Simulation summary

formula	space group	functional	relative energy (rutile phase = 0) [meV/atom]
anatase-type SnO2	I41/amd	DFT-PBEsol	74.53